Computed values

| Compound | Symmetry | System | Method | Remark | Result | observed |
|---|---|---|---|---|---|---|
| Mo3Ta3N4 | P4mm | O_{N} (site 4 of 4), 25% O | DFT (r2SCAN) | - | mean density of states in a window of roughly ±0.4 eV centred on E_F 0.309 states/eV per atom | - |
| GeSiN2O | Cm | - | DFT (r2SCAN) | doubtful: it includes the strain energy of another functional's geometry | formation energy per atom -1.20 eV per atom | - |
| AlSi2 | R-3m | - | DFT (PBEsol) | - | frequency of the highest optical mode at Γ in the computed cell 401.4 cm⁻¹ | - |
| ScSbSTe2 | R3m | free-standing 2D crystal, 2 layers | DFT (LDA) | - | calculated band-gap energy 0.00 eV | - |
| AlScYN3 | P3m1 | (11-20) face, 9.5 Å film | DFT (r2SCAN) | - | ionization potential 3.24 eV | - |
| HfMoN2 | P-6m2 | (11-20) surface, 10.8 Å film | PET-OMat-S (machine-learned potential) | - | γ_surf 1.40 J m-2 | - |
| La2YSe3 | Immm | - | AM05 | - | mean density of states in a window of roughly ±0.4 eV centred on E_F 0.533 states/eV per atom | - |
| In3Ni2 | P-3m1 | (0001) face, 16.1 Å film | DFT (PBEsol) | doubtful: it includes the strain energy of another functional's geometry | γ_surf 1.24 J m-2 | - |
| corundum-type In2O3 | R-3c | - | DFT (PBEsol) | - | calculated band-gap energy 1.11 eV | optical gap 3.7 eV (corundum (α)) |
| vacancy-ordered double perovskite SnCs2Br6 | Fm-3m | V_{Br}^0, 36-atom cell, from the pure elements | DFT (PBE) | doubtful: it includes the strain energy of another functional's geometry | defect formation energy 1.24 eV | - |
| B2 RuAl | Pm-3m | (110) face, 8.4 Å film | BLYP | doubtful: it includes the strain energy of another functional's geometry | γ_surf 1.47 J m-2 | - |
| LiZnN | F-43m | neutral N interstitial, 48-atom cell | DFT (PBE) | - | total spin magnetic moment of the cell 1.074 Bohr magnetons; maximum site-projected spin moment 0.319 Bohr magnetons | - |
| chalcopyrite GaCuSe2 | - | - | DFT (PBEsol) | - | a-axis length 5.594 Å; unit-cell edge length c 11.10 Å | a = 5.604, c = 11.089 Å (chalcopyrite) |
| TaCu3Se3S | R3m | - | DFT (r2SCAN) | doubtful: it includes the strain energy of another functional's geometry | mixing energy relative to Cu3TaS4 and Cu3TaSe4 in the P-43m structure -2.120 meV per atom | - |
| GeIn2Te4 | - | As_{Te} (3-fold site) in a sheet, 1 in 16 | WC | - | workfunction 5.16 eV | - |
| AlGaLa2O6 | R-3 | (11-20) face, 8.1 Å film | DFT (LDA) | - | CBM depth below vacuum 3.28 eV | - |